Hf3ZrO8 (I-42m), Cu substituting for Hf (site 1 of 2), 1 in 6 by DFT (PBE) -> net spin moment of the cell 1 μB, largest spin moment on one atom 0.351 μB
Sr2ZrTiO6 (strontium zirconium titanium oxide) (Fm-3m) by DFT (PBEsol) -> volume 13 Å³ per atom
M'-YTaO4 (P2/c), neutral yttrium-on-tantalum antisite, supercell of 24 atoms by DFT (PBEsol) -> net spin moment of the cell 2 μB, largest spin moment on one atom 0.410 μB
Ga2TeSe, neutral selenium-on-gallium antisite (next to 1 Ga and 3 Se) in a sheet, supercell of 36 atoms by DFT (PBE) (remark: doubtful) -> work function 5.3 eV
Ge3N4 (P31c) by rSCAN -> computed widest gap near the Fermi level 2.802 eV, computed gap between filled and empty levels 2.802 eV
purple plague (AuAl2) (Fm-3m), (111) facet, 13.9 Å slab by DFT-LDA -> work function 4.4 eV
YSc2N3 (C2/m), Ga substituting for Sc, 1 in 10 by DFT (PBEsol) -> substitution energy 4.4 eV
Nb4FeSe8 (niobium iron selenide) (C2/m), 2D sheet, 1 monolayer by DFT (PBE) -> density of states within about 0.2 eV of the Fermi level 0.422 states/eV per atom
InGaPSb (P3m1) by DFT (PBEsol) -> density of states within about 0.2 eV of the Fermi level 0.176 states/eV per atom
CdZnTe2 (cadmium zinc telluride) (R3m), manganese on the zinc site, dopant: Mn, 25% by HSE06 hybrid DFT -> computed widest gap near the Fermi level 1.476 eV, computed gap between filled and empty levels 1.476 eV, net spin moment of the cell 5 μB, largest spin moment on one atom 4.473 μB
SnSiC2 (P3m1), neutral tin vacancy (site 2 of 2), pure-element reservoirs, 32-atom supercell by SevenNet-l3i5 (machine-learned potential) -> formation energy 5.5 eV
PbF2 (lead fluoride) (R-3m), bismuth on the lead site, doped with 12.5% bismuth and biaxially strained by -3% in the (111) plane by DFT (PBEsol) -> lattice constant a 4.041 Å, lattice constant c 10.61 Å, mean distance from the doped site to its 8 nearest neighbours 2.418 Å, change in volume per atom 0.322 %
intermetallic La2Zn (I4/mcm) by r2SCAN meta-GGA -> density 6.670 g/cm³, mean distance to the nearest neighbour 3.082 Å, lattice constant a 8.227 Å, lattice constant c 5.049 Å, mean distance from La to its 15 nearest neighbours 3.714 Å
HfZrNbN3 (hafnium zirconium niobium nitride) (I4mm), (110) facet, 6.7 Å slab by DFT (PBEsol) -> work function 2.6 eV
intermetallic TiAu4 (001) surface (I4/m), 4.0 Å slab by DFT (PBE) -> computed band gap 0.0 eV
MoSTe (Cm) by DFT-LDA -> computed smallest direct gap 1.096 eV